1. zinc blende GaN co-doped with 37.5% Zn and 12.5% Mo on the cation sites, σ = 0, single SQS configuration, Ga₂₄Zn₁₈Mo₆N₄₈: HSE06 on r2SCAN+rVV10 geometries (remark: this method missed its lab check) theoretical bandgap energy (counting any defect levels) 1.0 eV
2. N-decorated O vacancy near the interface of amorphous Al₂O₃ on amorphous InGaZnO₄, a-InGaZnO₄ side of interface 1, d = 2.4 Å: HSE06 (remark: one site in one model) net spin polarization N↑ − N↓ in charge state +5 0.00 μ_B, nearest-neighbor distance of the N atom, to O, charge state +5 1.228 Å, IAO partial charge on N (charge state +5) 0.38 e
3. slab model of the monoclinic HfO₂ (1̄11) surface (P21/c, free-standing, 6 cation layers), 2×1 cell, bare, 2 La and 1 V_O per 87 Å² cell with La substituted for Hf, dopants in the middle layers: r2SCAN on r2SCAN+rVV10 geometries (remark: not checked against measurements) reaction energy for La doping that consumes hexagonal La₂O₃ and yields monoclinic HfO₂ 1.249 eV per La, magnitude of the doping-induced change in the vacuum-level step 0.41 eV
4. hydrogen-passivated germanium (001) surface with 2×1 periodicity, reaction SiH3CH3(g) + H* → SiH2CH3* + H2(g) (exchange with a surface group; the two bonds swap partners) at a surface Sn atom next to Ge, cell cross-section 2.56 nm² parallel to the surface: r2SCAN+rVV10 TS distance between the Si and Sn atoms that become bonded 3.25 Å, d(H–H) at the TS (bond formed) 0.88 Å, TS bond length of the Si–H bond that is cleaved 1.76 Å, TS bond length of the Sn–H bond that is cleaved 2.32 Å, lower bound on ν‡ (imaginary mode, absolute value) 713 cm-1
5. non-crystalline In-Zn oxide of metal composition In:Zn = 2:1, O atom (bonded to 2 In and 2 Zn; 3.74 Å from the defect) at interstitial H (charge -1; as a hydroxyl; nearest metals Zn at 2.3 Å, Zn at 2.4 Å, Zn at 2.7 Å, In at 2.7 Å and In at 3.0 Å): r2SCAN (remark: such values missed their lab check; a learned potential made the glass; it may ionize in a larger cell; metals trap two of the electrons, and in HSE06 such forms are almost never as stable as charge +1) electric quadrupole coupling constant C_Q of the O-17 nucleus -1.62 MHz, EFG tensor asymmetry 0.89
6. the reaction Si3H8* → SiH3SiH2SiH2* + H* on Ni/Si-terminated NiSi(111) precovered with 6.9 Cl per nm², 1.16 nm² cell: harmonic transition-state theory on RPBE//rev-vdW-DF2 (remark: any barrier to entering the layer is left out) base-10 logarithm of the reaction probability per incident gas molecule at 300 °C, if not blocked by the layer -14.3
7. amorphous oxide with a metal composition of In:Ga:Zn = 1:3:6, O atom (bonded to 4 Zn at 1.93 to 2.04 Å) (the lower in coupling of 2 such), quenched structure 6, no defects: HSE06 on r2SCAN geometries (remark: such values missed their lab check; a learned potential made the glass) electric quadrupole coupling constant C_Q of the O-17 nucleus 0.93 MHz
8. wurtzite aluminium nitride, tungsten incorporated on the aluminum sublattice, charge 0, spin 3/2, about Cs symmetry, nucleus: N with 3 Al at 1.86 to 1.88 Å and 1 W at 2.18 Å, 2.18 Å from the atom with the most spin: r2SCAN on HSE06 geometries (remark: the ground state is unsure) ¹⁴N nuclear quadrupole coupling constant 0.22 MHz, local spin population from Voronoi analysis 0.152 electrons
9. (2×1)-reconstructed Ge(100) surface with one Ge–OH and one Ge–H per dimer, all Ge–OH on the same side of the row, I atom (bonded to Ge of the surface) of reacted SiH2I2 (split into H3IO2Si (with H2O2 from the slab, with no bond to the surface), H (on Ge) and I (on Ge)), adsorbate coverage of 0.78 per nm²: r2SCAN ΔSCF on r2SCAN+rVV10 geometries (remark: not checked against measurements; other products may be lower) I 3d5/2 binding energy minus that of I bonded to Si in gaseous SiH₂I₂ -2.27 eV, initial-state component of the I 3d5/2 binding energy shift with respect to I bound to Si in gaseous SiH₂I₂ -0.16 eV, final-state effect on the I 3d5/2 core-electron binding energy shift from I bonded to Si in gaseous SiH₂I₂ -2.11 eV
10. near-interfacial V_O center in the Al₂O₃ (amorphous)/β-Ga₂O₃(2̄01) stack, a-Al₂O₃ side of interface 2, d = 1.0 Å: HISS (remark: one site in one model; shallow levels aren't counted; a lower structure may be missing) stable charge across the gap of β-Ga2O3 2 e
11. cassiterite (stannic oxide), nickel incorporated on the tin sublattice, total magnetization (μB): 1 for q = +1, 0 for q = 0: HSE06 configuration-coordinate difference ΔQ between the q = +1 and q = 0 equilibrium geometries 2.75 amu^½ Å, maximum displacement of any atom between the q = +1 and q = 0 geometries 0.14 Å
12. clean (111) surface of iridium, gain peak (mostly the Si-H stretch of SiH bonded to three Ir) in the infrared difference spectrum (after less before, reacting groups only, field normal to the surface, 20 cm-1 line width) of the step SiH3* → SiH2* + H* (earlier: SiH4 dissociates at its bond to H), cell covering 1.0 square nanometres: r2SCAN+rVV10 (remark: such values missed their lab check in r2SCAN+rVV10; one H had left the Si atom beforehand, which the equation doesn't show; the product may have lower forms) harmonic vibrational wavenumber ν̃ 2222 cm-1